Simulation summary

Crystal; Case; Functional; Remark; Minimum energy thermochemically required for the reaction at 0 K [eV]
gas-phase dissociative ionization e⁻ + TiCl3(dmae) → TiCl3 + dmae⁺ (rearranged) + 2 e⁻; dmae: 2-dimethylaminoethoxo; ωB97M-V//ωB97X-D3(BJ); not checked against measurements; 8.92
the gas-phase ion-pair formation e⁻ + Pd(OH)(hfac) → Pd(OH)⁺ + hfac⁻ + e⁻; hfac: hexafluoroacetylacetonato; B2GP-PLYP-D3(BJ)//ωB97X-D3(BJ); not checked against measurements; 8.20
the gas-phase dissociative ionization e⁻ + MgCp2(NH3) → MgCp2 + NH3⁺ + 2 e⁻; -; ωB97M-V//ωB97X-D3(BJ); not checked against measurements; 10.49
gas-phase dissociative electron attachment e⁻ + NiF(iPr-amd) → Ni(iPr-amd)⁻ (rearranged) + F; iPr-amd: N,N'-diisopropylacetamidinato; PBE0-D3(BJ)//ωB97X-D3(BJ); "not checked against measurements; lacks the spin-orbit correction"; 4.54
the gas-phase dissociative electron attachment e⁻ + TaCl4(hfac) → TaCl3(hfac) + Cl⁻; hfac: hexafluoroacetylacetonato; r2SCAN-D4//ωB97X-D3(BJ); not checked against measurements; -0.35
the gas-phase dissociative electron attachment e⁻ + GeMe3(NiPr2) → GeMe3⁻ + NiPr2; -; r2SCAN-D4//ωB97X-D3(BJ); not checked against measurements; 1.65
the gas-phase ion-pair formation e⁻ + Te(NHMe)(NEtMe) → Te(NHMe)⁻ + NEtMe⁺ (rearranged) + e⁻; -; ωB97M-V//ωB97X-D3(BJ); not checked against measurements; 5.39
the gas-phase dissociative ionization e⁻ + YCl3(py) → YCl2(py) + Cl⁺ + 2 e⁻; py: pyridine; PBE0-D3(BJ)//ωB97X-D3(BJ); not checked against measurements; 18.13
gas-phase ion-pair formation e⁻ + Si(OMe)3(dmae) → Si(OMe)3⁻ + dmae⁺ (rearranged) + e⁻; dmae: 2-dimethylaminoethoxo; B2GP-PLYP-D3(BJ)//ωB97X-D3(BJ); not checked against measurements; 8.66
gas-phase dissociative ionization e⁻ + BMe2Ph → BMePh⁺ + CH3 + 2 e⁻; -; PBE0-D3(BJ)//ωB97X-D3(BJ); not checked against measurements; 10.06
gas-phase dissociative ionization e⁻ + CoCl2(SMe2) → CoCl(SMe2)⁺ + Cl + 2 e⁻; -; CCSD(T)//ωB97X-D3(BJ); not checked against measurements; 10.96
gas-phase electron-impact dissociative ionization Cr(C6H6) + e⁻ → Cr⁺ + C6H6 + 2e⁻; -; PBE0-D3(BJ)//ωB97X-D3(BJ); not checked against measurements; 7.26
gas-phase dissociative electron attachment e⁻ + AlCl2(OSiMe3) → AlCl2⁻ + OSiMe3; -; CCSD(T)//ωB97X-D3(BJ); not checked against measurements; 3.49
the gas-phase dissociative ionization e⁻ + GaH(NMe2)2 → GaH(NMe2) + NMe2⁺ (rearranged) + 2 e⁻; -; B2GP-PLYP-D3(BJ)//ωB97X-D3(BJ); not checked against measurements; 8.98
gas-phase dissociative ionization e⁻ + Hf(MeCp)(NMe2)2 → Hf(MeCp)(NMe2) + NMe2⁺ (rearranged) + 2 e⁻; -; PBE0-D3(BJ)//ωB97X-D3(BJ); "not checked against measurements; a ground state's spin is unsure"; 9.78
gas-phase dissociative electron attachment e⁻ + B(CH2SiMe3)Cl2 → BCl2 + CH2SiMe3⁻; -; CCSD(T)//ωB97X-D3(BJ); not checked against measurements; 3.73
gas-phase dissociative electron attachment e⁻ + Al(OH)(Me-amd)2 → Al(OH)(Me-amd) + Me-amd⁻; Me-amd: N,N'-dimethylacetamidinato; PBE0-D3(BJ)//ωB97X-D3(BJ); not checked against measurements; 2.99
gas-phase dissociative ionization e⁻ + Ru(acac)2(cod) → Ru(acac)(cod)⁺ + acac + 2 e⁻; acac: acetylacetonato, cod: 1,5-cyclooctadiene; PBE0-D3(BJ)//ωB97X-D3(BJ); not checked against measurements; 9.11
the gas-phase dissociative electron attachment e⁻ + TiCl3(dmp) → TiCl2(dmp)⁻ + Cl; dmp: 3-dimethylaminopropyl; PBE0-D3(BJ)//ωB97X-D3(BJ); not checked against measurements; 2.85
gas-phase dissociative ionization e⁻ + As(OH)(OiPr)2 → As(OH)(OiPr)⁺ + OiPr + 2 e⁻; -; r2SCAN-D4//ωB97X-D3(BJ); not checked against measurements; 10.22
gas-phase dissociative ionization e⁻ + IrCp(NH3) → Ir(NH3)⁺ + Cp + 2 e⁻; -; CCSD(T)//ωB97X-D3(BJ); not checked against measurements; 10.57
gas-phase dissociative ionization e⁻ + PMe2(NiPr2) → PMe(NiPr2)⁺ + CH3 + 2 e⁻; -; ωB97M-V//ωB97X-D3(BJ); not checked against measurements; 8.89
the gas-phase dissociative ionization e⁻ + MnCp(CO)2(N2) → MnCp(CO)2⁺ + N2 + 2 e⁻; -; r2SCAN-D4//ωB97X-D3(BJ); a ground state's spin is unsure; 8.40
gas-phase dissociative electron attachment e⁻ + LaH(NEtMe)2 → LaH(NEtMe) + NEtMe⁻; -; r2SCAN-D4//ωB97X-D3(BJ); not checked against measurements; 2.78